First-principles data

When Pd2AsTe [#187] is calculated with DFT-r2SCAN, the ρ is 8.770 g/cm3, the mean nearest-neighbour (NN) spacing is 2.687 Å, the a-axis length is 3.980 Å, the unit-cell parameter c is 5.734 Å and the average nearest-neighbor distance at the 6-coordinate As site is 2.665 Å.
We ran r2SCAN+D3(BJ) on NS2 [P-1] (at 4.5 GPa) and found that its Hill-averaged shear modulus G_H is 27.67 GPa, its Young's modulus (Voigt–Reuss–Hill average) is 71.38 GPa and its VRH Poisson's ratio is 0.290.